Simulation summary

- MgZn7Se8 (space group F-43m), interstitial Ti, an ordered alloy, with the pure elements as reservoirs: hybrid DFT (HSE06) (remark: a lower state may be missing; a hybrid suits this metal reservoir poorly; not checked against measurements) formation energy with Fermi level in mid gap 0.53 eV, most stable charge with Fermi level in mid gap 2 e, formation energy with Fermi level at valence band top (charge +3) -2.21 eV, formation energy with Fermi level at valence band top (charge +2) -1.97 eV, formation energy with Fermi level at valence band top (charge +1) -0.31 eV
- Si2CN4 (space group Aea2), Pt on the Si site (Pt_Si), each chemical potential set to the energy per atom of the pure element: hybrid DFT (HSE06) (remark: a hybrid suits this metal reservoir poorly; not checked against measurements) formation energy with Fermi level in mid gap 7.22 eV, most stable charge with Fermi level in mid gap -1 e, formation energy with Fermi level at valence band top (charge +1) 7.32 eV, formation energy with Fermi level at valence band top (charge 0) 7.94 eV, formation energy with Fermi level at valence band top (charge -1) 10.11 eV, formation energy with Fermi level at valence band top (charge -2) 13.61 eV